Computed values

Within r2SCAN+rVV10, Mn substituting for Cu in Ru2NiCu in P4/mmm (1 in 9) is found to have a mean density of states in a window of roughly ±0.4 eV centred on EF of 1.133 states/eV per atom, a spin polarization P close to the Fermi level of 4.25 % and a maximum site-projected spin moment of 3.430 μ_B.
N9Nb8Re in Cm, monoclinic (dopant pair: middle) was studied in HSEsol, where its mean density of states in a window of roughly ±0.4 eV centred on EF equals 0.198 states/eV per atom.
Within r2SCAN, Au6MgPd (100) in I4/mmm, tetragonal (film 4.0 angstroms in thickness) is found to have an E_surf of 1.20 J/m².
Within PBEsol, CoIr2PtSr4 in Pm, monoclinic is found to have a calculated bandgap energy of 0.00 eV.
Within LDA, a neutral Ag_Ca center in AgAl6Ca in P4/mmm, tetragonal (32-site supercell, all Δμ = 0 relative to the elemental phases) (remark: doubtful: it includes the strain energy of another functional's geometry) is found to have a defect formation energy of 2.87 eV.
A neutral Co_Si center in CeCoSi in P4/nmm, tetragonal (24 atoms/cell) was studied in PBEsol, where its mean density of states in a window of roughly ±0.4 eV centred on EF equals 2.601 states/eV per atom, its spin polarization P close to the Fermi level equals -1.74 %, its net magnetic moment of the simulation cell (spin only) equals 0.870 μ_B and its maximum site-projected spin moment equals 0.332 μ_B.
A neutral Ar_i center in gillardite (Cl2Cu3H6NiO6) (36-site supercell, all Δμ = 0 relative to the elemental phases) was studied in r2SCAN (remark: doubtful), where its defect formation energy equals 3.14 eV.
Fe3Pd5 in Cmmm, orthorhombic was studied in EAM (force field), where its bulk modulus equals 188 GPa.